DFT results

Within HSE06 hybrid DFT, a normal Ge-Ge bond near the interface between nitrided GeO₂ and Ge(001) (1.1 Å into the Ge from interface 2, total charge +1, reaction: Ge-H-Ge → Ge-Ge + H on a nearby anion) (remark: one path at one site in one model; not checked against measurements) is found to have a forward reaction barrier of 1.77 eV.
Within RPBE on rescaled rev-vdW-DF2 geometries, Cu in place of one Si atom 1.5 Å below the Si-terminated CoSi2(111) surface (Cu relaxes off the site) (remark: the same calculation in rev-vdW-DF2 missed its lab check on pure metals; the thin clean slab is slightly more stable with its upper planes slid) is found to have a ΔE_sub (Cu from Cu(s), Si to Si(s)) of 0.93 eV and a segregation energy ΔE_seg referenced to a like site 6.1 Å beneath the surface (negative values favour this site) of -0.28 eV.
The reaction [C2H3O2]* + Ru(C6H6)(chd) → [C2H3O2]Ru(C6H6)* + chd (Ru(C6H6)(chd) = (benzene)(1,3-cyclohexadiene)ruthenium) at a full inhibitor layer of acetic acid (bound by AcOH + OH* → C2H3O2* + H2O; 3.4 per nm²) on amorphous SiO₂ with 4.1 OH/nm² (lateral cell area 1.45 nm², under 10 Pa of gas) was studied in transition-state theory on optB88-vdW//r2SCAN+rVV10 (remark: not checked against measurements; from a constrained structure, not a true saddle; one patch of a glass that a learned potential made; the products lie above the transition state; the slab has a lower form; with estimated vibrations), where its log10 of the net turnover frequency in s⁻¹ at 150 °C, neglecting competing reactions equals -25.0, its log10 of the net turnover frequency in s⁻¹ at 250 °C, neglecting competing reactions equals -20.6 and its log10 of the net turnover frequency in s⁻¹ at 350 °C, neglecting competing reactions equals -17.5.
α-PbO₂-type TiO₂ co-doped with 1 In on Ti sites and 1 F on O sites in 8 formula units (minimum-energy configuration among those examined, at zero applied stress) was studied in GGA-PBEsol (remark: the same calculation in r2SCAN+rVV10 missed its lab check; these methods wrongly put other TiO2 phases below rutile; the α-PbO2-type cell's phonons weren't tested), where its total energy referenced to the rutile polymorph equals -12.9 meV per formula unit.
Within r2SCAN meta-GGA, substitutional germanium on the aluminum site paired with a hydrogen interstitial defect (Ge(Al)–Hᵢ) in α-aluminium oxide (charge 0, C3 symmetry, local vibrational mode: the highest of 2, mainly a stretch of Ge-H) is found to have a harmonic frequency shift on replacing the defect's hydrogen with deuterium of -676.7 cm-1 and a H/D wavenumber ratio in the harmonic approximation on deuteration of the defect of 1.404.
wurtzite Al₀.₇₅Sc₀.₂₅N doped with Zn on 12.5% of cation sites and charge-compensated by vacancies on 4.17% of the N sites (σ = 0, single SQS configuration, Al₃₀Sc₁₂Zn₆N₄₆) was studied in r2SCAN+rVV10, where its basal-plane static dielectric constant at fixed strain equals 9.62 and its low-frequency dielectric constant for E ∥ c, clamped cell equals 13.70.
Within rev-vdW-DF2, solid Ga(C6H14PSe2)3 (C6H14PSe2 has SMILES CC(C)P(=[Se])([Se-])C(C)C) (4 formula units per primitive cell of the P21/c molecular crystal) is found to have a ρ of 1.988 g cm⁻³ and a lattice constant along the unique axis of 20.671 angstrom.
Within optB88-vdW//r2SCAN+rVV10, the reaction [C2H6N]* + Ru(chd)(CO)3 → [C2H6N]Ru(chd)(CO)2* + CO (Ru(chd)(CO)3 = tricarbonyl(1,3-cyclohexadiene)ruthenium) at a full inhibitor layer of bis(dimethylamino)dimethylsilane (bound by SiMe2(NMe2)2 → SiC4H12N* + C2H6N*; 1.1 per nm²) on pristine TiN(100) (1.78 nm² supercell) (remark: not checked against measurements; a spectator ligand has slipped on or left its metal; from a constrained structure, not a true saddle; its electronic state is in doubt; the true top may be higher) is found to have an apparent barrier (transition state vs. separated reactants) of 1.34 eV and a reaction barrier from the adsorbed state of 2.16 eV.